amorphous Al2O3 film with TiN(001) top and bottom electrodes, Al atom (bonded to 3 O at 1.75 to 1.82 Å and 1 N at 1.89 Å; 2.1 Å into the amorphous Al2O3 from the electrode's outer plane) in a stack by LAK ΔSCF on r2SCAN geometries (remark: atoms' shifts narrowly missed their lab check; one small model of the interface; the stack has a lower, rebuilt form; the oxide's binding energies are probably too high) -> Al 2p CEBE (zero at EF, scale calibrated to one measured line) 75.17 eV
Ti3AlC(001)/monoclinic HfO2(001)/Ti3AlC(001), Al atom (bonded to 1 O at 1.87 Å and 8 Ti at 2.76 to 3.04 Å; in the electrode's outer plane) in a stack by LAK ΔSCF on r2SCAN geometries (remark: atoms' shifts narrowly missed their lab check; one small model of the interface; the stack's own moments are left out) -> Al 2p CEBE (zero at EF, scale calibrated to one measured line) 72.55 eV